First-principles data

Q: What does rigid-ion Morse (force field) give for Mg2ZnO3 (Cmmm)?
A: The average volume per atom is 9.4 Å^3/atom.

Q: What does MACE-MPA-0 (machine-learned potential) give for the (101) face of tetragonal In2ScY2 (P4/mbm) (7.6 Å thick layer)?
A: The surface energy σ is 1.09 J m-2.

Q: What does SevenNet-l3i5 (machine-learned potential) give for trigonal Nb7HfC6Si2 (P3m1)?
A: The elastic stiffness coefficient c44 is 132.3 GPa and the Poisson's ratio (Voigt–Reuss–Hill average) is 0.279.

Task: estimate the PBEsol+DMFT result for monoclinic InMoO4 (P21/c).
Answer: maximum long-time d-shell magnetic moment in the paramagnetic phase 0.807 Bohr magnetons and largest instantaneous d-shell magnetic moment 1.641 Bohr magnetons